Computed values

dissociation of gas-phase SiHCl2I⁺ into SiHClI⁺ and Cl | ωB97M-V//ωB97X-D3(BJ) (remark: not checked against measurements) | dissociation energy (T = 0 K) 2.47 eV
HfZrO4 in P-1, Cu on Hf's site, an ordered alloy | DD-RSH-CAM (remark: less sure for a partly filled d or f shell; the carriers may be the host's own; a charge may not be stable; this method missed its lab check) | (3+/+) level relative to the valence band maximum 1.22 eV | (3+/+) level's depth below the conduction band minimum 5.30 eV
solid Cu(C10H19N2)2 (C10H19N2 has SMILES C[N-]C(C)=CC(C)=NCC(C)C), molecular solid crystallizing in C2/c, primitive cell containing 2 formula units | r2SCAN+rVV10//rev-vdW-DF2 (remark: the same calculation in rev-vdW-DF2 missed its lab check on differences between like compounds) | static sublimation energy without vibrational contributions 143.1 kJ mol⁻¹ | subl. enthalpy (298 K, ΔE_static − 2RT approximation) 138.1 kJ mol⁻¹
zinc-blende GaP in F-43m, Au on Ga's site, net spin 2 μB at charge 0 and 1 μB at charge -1 | DD-r2SCAN (remark: the spin is unsure; such values missed their lab check) | vertical emission energy for recombination of a conduction band electron with the defect in charge state 0 1.58 eV | optical ionization energy (vertical) for electron detrapping from charge -1 1.86 eV | vertical PL energy, valence band hole captured by the defect at q = -1 0.49 eV | vertical hole photoionization energy of the defect in charge state 0 0.78 eV
wurtzite GaN with Y on 50% of the cation sites, stress-free, one quasi-random Ga24Y24N48 cell | r2SCAN+rVV10 (remark: this method missed its lab check) | optical dielectric constant normal to the c-axis 6.08 | ε_zz^∞ (z ∥ c) 6.16
Ru(EtCp)2 adsorbed on fluorinated α-Al2O3(0001), with 15.3 bridging F per nm², adsorbed as the whole molecule, 0.73 per square nanometre | RPBE-D3//r2SCAN+rVV10 (remark: not checked against measurements) | adsorption energy E_ads (negative = exothermic) -0.65 eV
splitting of CH2NC* into CH2* + CN* on the mixed aluminum/iridium-terminated IrAl(110) surface | harmonic transition-state theory on optB88-vdW//rev-vdW-DF2 (remark: the same calculation in rev-vdW-DF2 missed its lab check on barriers) | log10 of the forward rate coefficient in s⁻¹ at 200 °C 9.4 | log10 of the forward rate coefficient in s⁻¹ at 300 °C 10.1 | log10 of the forward rate coefficient in s⁻¹ at 400 °C 10.6 | 300 °C reverse rate constant per site at unit coverages, log10(k/s⁻¹) 9.8
adsorbed Pd atom (Pd_ad) on free-standing monolayer 1T-HfS2 | r2SCAN+rVV10 (remark: not checked against measurements) | neutral defect formation energy referenced to fcc Pd 0.74 eV